Simulation summary

r2SCAN meta-GGA run on amorphous In-Ga-Zn oxide (In:Ga:Zn = 2:1:3), O atom (bonded to 1 Ga and 3 Zn; 3.88 Å from the defect) at interstitial H (charge -1; as a hydroxyl; nearest metals Zn at 2.4 Å, Zn at 2.5 Å, Ga at 2.5 Å, In at 2.8 Å and Ga at 3.0 Å) (remark: not checked against measurements; a learned potential made the glass; metals trap two of the electrons, and in HSE06 such forms are almost never as stable as charge +1; includes a lasting rearrangement of the glass; without the cell's charged background, about 0.2 eV higher per unit of positive charge; with the core hole its sign may differ) finished: initial-state O 1s core-level binding energy shift relative to the O average in the defect-free film = 0.47 eV, initial-state O 1s core-level shift (CLS) from the same atom's binding energy in the pristine structure = -0.04 eV
r2SCAN meta-GGA run on a-In-Zn-O (cation ratio In:Zn = 1:1), O atom (bonded to 2 In and 1 Zn; 3.57 Å from the defect) at an O vacancy holding one H (charge +1; as H on metal; the missing O was bonded to 2 In and 2 Zn; nearest metals Zn at 1.9 Å, In at 2.1 Å, In at 2.2 Å, Zn at 2.3 Å and Zn at 3.0 Å) (remark: not checked against measurements; a learned potential made the glass; without the cell's charged background, about 0.2 eV higher per unit of positive charge; with the core hole its sign may differ) finished: initial-state O 1s core-level binding energy shift relative to the O average in the defect-free film = -0.19 eV, initial-state O 1s core-level shift (CLS) from the same atom's binding energy in the pristine structure = 0.16 eV
r2SCAN meta-GGA run on a-InGaZnO (In:Ga:Zn = 3:1:2), O atom (bonded to 3 In; to 3 In and 1 Zn without the defect; 2.70 Å from the defect) at an O vacancy holding two H (charge +2; as one H on metal and a hydroxyl; the missing O was bonded to 4 In; nearest metals In at 2.1 Å, In at 2.3 Å, In at 2.3 Å, In at 2.6 Å and Ga at 3.5 Å) (remark: not checked against measurements; a learned potential made the glass; without the cell's charged background, about 0.2 eV higher per unit of positive charge; with the core hole its sign may differ) finished: initial-state O 1s core-level binding energy shift relative to the O average in the defect-free film = -0.48 eV, initial-state O 1s core-level shift (CLS) from the same atom's binding energy in the pristine structure = -0.33 eV
r2SCAN meta-GGA run on In2O3 in the amorphous state, O atom (neighbours In at 2.04 Å (which has 4 O), In at 2.07 Å (5 O), In at 2.13 Å (5 O); 2.83 Å from the defect) at an O vacancy (charge +2; the missing O was bonded to 3 In; nearest metals In at 2.3 Å, In at 2.4 Å, In at 3.3 Å, In at 3.4 Å and In at 4.0 Å) (remark: not checked against measurements; a learned potential made the glass; includes a lasting rearrangement of the glass; without the cell's charged background, about 0.2 eV higher per unit of positive charge; with the core hole its sign may differ) finished: initial-state O 1s core-level binding energy shift relative to the O average in the defect-free film = 0.52 eV, initial-state O 1s core-level shift (CLS) from the same atom's binding energy in the pristine structure = 0.75 eV